First-principles data

Cu on In's site with added H near the interface of amorphous Al2O3 on bixbyite In2O3(001), 3.7 Å into the bixbyite In2O3 from interface 1
functional: HSE
remark: one site in one model; this method missed its lab check
isotropic Cu-63 hyperfine coupling constant of the atom with the largest spin density, charge state 0: -400.8 MHz

Cu_Ga + H near the interface of amorphous Al2O3 on amorphous InGaZnO4, d_int = 1.9 Å (in a-InGaZnO4, from interface #1)
functional: HSE
remark: one site in one model; this method missed its lab check
isotropic Cu-63 hyperfine coupling constant of the atom with the largest spin density, charge state 0: -367.4 MHz